Calculated properties

According to PET-OMat-S (machine-learned potential), Hf2Fe2Ir2InGa (P-4m2) has a volume of 15.6 Å³ per atom. According to MACE-MPA-0 (machine-learned potential), tetragonal ZrAu4 (I4/m) (biaxial ε∥ = +1%, (001) plane) has a volume of 18.5 Å³ per atom. According to HSE06 hybrid DFT, orthorhombic K2TeI2Br2 (Fmmm) has a volume of 41.1 Å³ per atom. At the r2SCAN meta-GGA level, orthorhombic Y8P4TeSe3 (Imm2) shows a volume of 24.2 Å³ per atom.